First-principles data

## reduced-density amorphous InGaZnO4 (ρ = 4.75 g cm⁻³), Zn atom (bonded to 3 O and 1 H; to 4 O without the defect; 1.94 Å from the defect) at an O vacancy holding one H (charge +1; as H on metal; the missing O was bonded to 1 Ga and 2 Zn; nearest metals Ga at 1.8 Å, Zn at 2.1 Å, Zn at 2.8 Å, In at 3.1 Å and Ga at 3.7 Å)
r2SCAN results
remark: such values missed their lab check; a learned potential made the glass
⁶⁷Zn NQCC (C_Q): 33.0 MHz
EFG asymmetry parameter η: 0.32